Simulation summary

TM run on Sc2TiN3 [Cmmm, orthorhombic] (remark: doubtful: it includes the strain energy of another functional's geometry) finished: energy difference ΔE with respect to the I4/mmm ordered configuration = 4.915 meV/atom